Crystal, Case, Functional, Remark, ¹⁷O QCC (C_Q) [MHz]
"InGaZnO4 (amorphous, low density, 5.53 g/cm³)", "O atom (bonded to 2 In and 2 Zn at 1.97 to 2.18 Å), defect-free, quenched sample 2", LAK on r2SCAN geometries, "such values missed their lab check; a learned potential made the glass; the sign means little, as η is near 1", 2.64